LC-ωPBE-D3(BJ)/SMD//B3LYP-D4 with no outer waters and a literature proton hydration energy predicts that the aqueous-phase complexation reaction Hf(OH)4(H2O)2 + H2PO2⁻ + H⁺ ⇌ Hf(H2PO2)(OH)3(H2O)2 + H2O (ligand, in any protonation state: hypophosphite) (remark: not checked against measurements, and ωB97M-V/SMD's mean absolute error on binding constants is 8.1 log units) has a log10 of the equilibrium constant at 25 °C of 14.6.